Within r2SCAN meta-GGA, orthorhombic perovskite praseodymium gallate (temperature: 600 K) is found to have a median free path (heat carriers) of 17 nm, a median speed (heat carriers) of 3.0 km/s and a median lifetime (heat carriers) of 5.4 ps.